Calculations on the Ti4InC2Sb (11-20) surface (P-6m2) (film thickness 8.0 Å) with DFT (LDA) yield a near-Fermi-level density of states (DOS, window half-width ≈ 0.2 eV) of 0.649 states/eV per atom.